Calculated properties

## the reaction Ru(PF3)* → Ru* + PF3* on Ru(0001) precovered with 5.9 CO per nm², 1.02 nm² cell
harmonic transition-state theory on rev-vdW-DF2 results
remark: this method missed its lab check on clean surfaces' barriers
log10 k_fwd (s⁻¹) at 200 °C: 9.1
log10 k_fwd (s⁻¹) at 300 °C: 9.6
log10 k_fwd (s⁻¹) at 400 °C: 10.0
log10 of the reverse rate constant in s⁻¹ at 300 °C, per site at unit coverages: 8.9

## formation of cyclo[C(CH2CH3)CH2CH2CH2CH2CH2]* and H* from cyclo[CH(CH2CH3)CH2CH2CH2CH2CH2]* on the Mo(321) facet
harmonic transition-state theory on RPBE//rev-vdW-DF2 results
remark: the reactant is unbound in this method, so this means little
log10 k_fwd (s⁻¹) at 200 °C: 4.0
log10 k_fwd (s⁻¹) at 300 °C: 5.5
log10 k_fwd (s⁻¹) at 400 °C: 6.6

## the reaction RhCl(CO)* → RhCl* + CO* on Rh(111) precovered with 6.0 N per nm², 1.01 nm² cell
harmonic transition-state theory on RPBE//rev-vdW-DF2 results
remark: the layer has a lower arrangement that the search missed; the barrier may be too high, as the path starts above the reactants' lowest state; the layer rearranges into a higher form than its reference, and a lower one may exist
log10 k_fwd (s⁻¹) at 200 °C: 1.4
log10 k_fwd (s⁻¹) at 300 °C: 3.2
log10 k_fwd (s⁻¹) at 400 °C: 4.6
log10 of the reverse rate constant in s⁻¹ at 300 °C, per site at unit coverages: 4.3

## Ir(CH2CHCH2)2(CH2CHCH)(ads) → Ir(CH2CHCH2)2(ads) + CH2CHCH(ads) on Ir(211)
harmonic transition-state theory on r²SCAN+rVV10//rev-vdW-DF2 results
remark: the same calculation in rev-vdW-DF2 missed its lab check on barriers
log10 k_fwd (s⁻¹) at 200 °C: 11.0
log10 k_fwd (s⁻¹) at 300 °C: 11.4
log10 k_fwd (s⁻¹) at 400 °C: 11.7
log10 of the reverse rate constant in s⁻¹ at 300 °C, per site at unit coverages: 3.8